Formula, Symmetry, Functional, Wavelength (dip in reflectance) [nm], Reflectance (dip in reflectance) [%]
hexagonal Lu₅Si₃C, P6₃/mcm, r²SCAN, 620, 42